Calculated properties

| crystal | space group | case | theory | remark | result |
|---|---|---|---|---|---|
| orthorhombic BRh2 | Pnma | at the r2SCAN equilibrium geometry, lattice constants ordered b < a < c | PBEsol + Boltzmann transport with a constant relaxation time | the same calculation in r2SCAN missed its lab check on Hall coefficients for a constant mean free path; a component's sign depends on the scattering that is assumed | ordinary weak-field Hall coefficient at 295 K (negative if electron-like) (field along a) 0.092 ×10⁻¹⁰ m³/C; ordinary weak-field Hall coefficient at 295 K (negative if electron-like) (field along b) -1.78 ×10⁻¹⁰ m³/C; ordinary weak-field Hall coefficient at 295 K (negative if electron-like) (field along c) 2.41 ×10⁻¹⁰ m³/C; ordinary weak-field Hall coefficient at 295 K (negative if electron-like) (averaged over directions) 0.239 ×10⁻¹⁰ m³/C |
| LiIrAl2 | Fm-3m | r2SCAN structure | LAK + Boltzmann transport with a constant relaxation time | the same calculation in r2SCAN missed its lab check on Hall coefficients for a constant mean free path | ordinary weak-field Hall coefficient at 295 K (negative if electron-like) 0.742 ×10⁻¹⁰ m³/C |